Calculated properties

Calculations on Ta2WMo2 [I4mm, tetragonal] (+0.75% (001) biaxial strain) with PBEsol yield a calculated band gap of 0.0 eV.
With RPBE, we obtain for CsC8 [Fddd] a calculated band gap of 0.0 eV. Experiment gives CsC8 (phase not stated) a band gap of 0 eV (a metal, no gap).
With LDA, we obtain for InScPI [P4mm, tetragonal] a calculated band gap of 0.0 eV.
With r2SCAN, we obtain for ScCoH2 [Pmmm, orthorhombic] a calculated band gap of 0.0 eV.